DFT results

Calculations on Cr in solid solution in RhAl (Pm$\bar{3}$m) (Δμ$_i$ ≤ 0 and vacancy E$_f$ ≥ 0 as the only bounds on the rich limits, no limits from other compounds) with PBEsol on r2SCAN geometries (remark: the same calculation in r2SCAN missed its lab check) yield an activation energy for Al-vacancy-mediated diffusion at equilibrium under Rh-rich conditions, referenced to the most stable site of 3.08 eV and an Al-rich equilibrium activation enthalpy of diffusion via V_Al, with its most stable site as the zero of energy of 6.56 eV.
Calculations on dissolved W in PtAl2 (Fm-3m) (rich limits set by the pure elements or spontaneous vacancies, ignoring other compounds) with PBEsol on r2SCAN geometries (remark: the same calculation in r2SCAN missed its lab check) yield an activation energy for Al-vacancy-mediated diffusion at equilibrium under Pt-rich conditions, referenced to the most stable site of 2.80 eV and an Al-rich equilibrium activation enthalpy of diffusion via V_Al, with its most stable site as the zero of energy of 4.40 eV.
Calculations on Ir in solid solution in ScAl (Pm$\bar{3}$m) (Δμ$_i$ ≤ 0 and vacancy E$_f$ ≥ 0 as the only bounds on the rich limits, no limits from other compounds) with RPBE on r2SCAN geometries (remark: the same calculation in r2SCAN missed its lab check; this route is in doubt) yield an activation energy for Al-vacancy-mediated diffusion at equilibrium under Sc-rich conditions, referenced to the most stable site of 2.62 eV and an Al-rich equilibrium activation enthalpy of diffusion via V_Al, with its most stable site as the zero of energy of 3.49 eV.